When TlCrSn2S6 (P-31m, #162) is calculated with r2SCAN+rVV10, the largest atomic moment is 2.72 μB, the magnetisation is 0.00 T and the lead of parallel spins over the best other order is -30 meV per magnetic atom.

We ran r2SCAN+rVV10 on KNbNiAs2 (I-4m2, #119) (remark: the magnetic order is undecided) and found that its largest atomic moment is 0.20 μB, its magnetisation is 0.00 T and its lead of parallel spins over the best other order is -2 meV per magnetic atom.

We ran r2SCAN+U on Li4Ni3FeO8 (R-3m) and found that its largest atomic moment is 3.97 μB, its magnetisation is 0.17 T, its size of the spin polarisation at Fermi level is 100 % and its lead of parallel spins over the best other order is -35 meV per magnetic atom.

When SrNdCrO4 (I4mm) is calculated with r2SCAN+U (remark: 4f moments left out), the largest atomic moment is 2.32 μB, the magnetisation is 0.00 T and the lead of parallel spins over the best other order is -82 meV per magnetic atom.

When EuSn3I8 (R-3m, #166) is calculated with r2SCAN+rVV10 (remark: the magnetic order is undecided), the largest atomic moment is 6.92 μB, the magnetisation is 0.16 T and the lead of parallel spins over the best other order is 0.0 meV per magnetic atom.

When Ba2NiSe (Cmcm, #63) is calculated with r2SCAN (remark: the magnetic order is undecided), the largest atomic moment is 0.30 μB, the magnetisation is 0.01 T, the size of the spin polarisation at Fermi level is 7 % and the lead of parallel spins over the best other order is -0.1 meV per magnetic atom.

When SrYSi2 (Amm2, #38) is calculated with r2SCAN, the largest atomic moment is 0.07 μB, the magnetisation is 0.04 T, the size of the spin polarisation at Fermi level is 14 % and the lead of parallel spins over the best other order is 4 meV per magnetic atom.

We ran r2SCAN+U on LiVO2 (I41/amd) and found that its largest atomic moment is 1.47 μB, its magnetisation is 0.00 T and its lead of parallel spins over the best other order is -42 meV per magnetic atom.

When LiTi2In (I4/mmm, #139) is calculated with r2SCAN (remark: the magnetic order is undecided), the largest atomic moment is 0.99 μB, the magnetisation is 0.00 T, the size of the spin polarisation at Fermi level is 0.0 % and the lead of parallel spins over the best other order is -1 meV per magnetic atom.

When LuRh2Sn (Fm-3m, #225) is calculated with r2SCAN, the largest atomic moment is 0.37 μB, the magnetisation is 0.13 T, the size of the spin polarisation at Fermi level is 19 % and the lead of parallel spins over the best other order is 11.8 meV per magnetic atom.

We ran r2SCAN on Sc2TcPd (P4/mmm) (remark: the magnetic order is undecided) and found that its largest atomic moment is 0.13 μB, its magnetisation is 0.02 T, its size of the spin polarisation at Fermi level is 9 % and its lead of parallel spins over the best other order is 1 meV per magnetic atom.

We ran r2SCAN on Ca3Cu2N3 (I4/mmm, #139) (remark: the magnetic order is undecided) and found that its largest atomic moment is 0.09 μB, its magnetisation is 0.04 T, its size of the spin polarisation at Fermi level is 46 % and its lead of parallel spins over the best other order is 1 meV per magnetic atom.

When NbWO3Cl4 (Cm, #8) is calculated with r2SCAN+rVV10 (remark: the magnetic order is undecided), the largest atomic moment is 0.34 μB, the magnetisation is 0.06 T, the size of the spin polarisation at Fermi level is 100 % and the lead of parallel spins over the best other order is 0.0 meV per magnetic atom.

When Cs2MnVBr6 (Fm-3m) is calculated with r2SCAN+U+rVV10, the largest atomic moment is 4.55 μB, the magnetisation is 0.31 T and the lead of parallel spins over the best other order is 5 meV per magnetic atom.

We ran r2SCAN on CrSiP (C2/m, #12) and found that its largest atomic moment is 0.67 μB, its magnetisation is 0.00 T and its lead of parallel spins over the best other order is -34.5 meV per magnetic atom.

When plutonium(IV) chloride (I41/amd, #141) is calculated with r2SCAN+rVV10, the largest atomic moment is 3.95 μB, the magnetisation is 0.36 T and the lead of parallel spins over the best other order is 1 meV per magnetic atom.

When LiFe2Si (Pmmn, #59) is calculated with r2SCAN, the largest atomic moment is 2.67 μB, the magnetisation is 0.00 T, the size of the spin polarisation at Fermi level is 0.0 % and the lead of parallel spins over the best other order is -56.4 meV per magnetic atom.

When Ba2Mn2SbAsF2 (P4mm, #99) is calculated with r2SCAN, the largest atomic moment is 4.07 μB, the magnetisation is 0.00 T and the lead of parallel spins over the best other order is -364 meV per magnetic atom.

When LiCrF4 (Cmmm, #65) is calculated with HSE06, the largest atomic moment is 2.40 μB, the magnetisation is 0.53 T and the lead of parallel spins over the best other order is 0.0 meV per magnetic atom.

We ran r2SCAN+rVV10 on La2H3 (P-3m1) and found that its largest atomic moment is 0.09 μB, its magnetisation is 0.12 T and its size of the spin polarisation at Fermi level is 10 %.

We ran optB86b-vdW on Hg3IrF6 (P-31m, #162) (remark: the magnetic order is undecided) and found that its largest atomic moment is 0.73 μB, its magnetisation is 0.12 T, its size of the spin polarisation at Fermi level is 90 % and its lead of parallel spins over the best other order is 6 meV per magnetic atom.

When LiNi2Al (Fm-3m, #225) is calculated with r2SCAN, the largest atomic moment is 0.19 μB, the magnetisation is 0.08 T, the size of the spin polarisation at Fermi level is 40 % and the lead of parallel spins over the best other order is 5 meV per magnetic atom.

When LiGa2CrF6 (Fm-3m, #225) is calculated with r2SCAN+U (remark: the magnetic order is undecided), the largest atomic moment is 2.41 μB, the magnetisation is 0.00 T and the lead of parallel spins over the best other order is 0.0 meV per magnetic atom.

We ran r2SCAN on NaZnFe2O4 (R-3m) (remark: the magnetic order is undecided) and found that its largest atomic moment is 3.56 μB, its magnetisation is 0.00 T and its size of the spin polarisation at Fermi level is 0.0 %.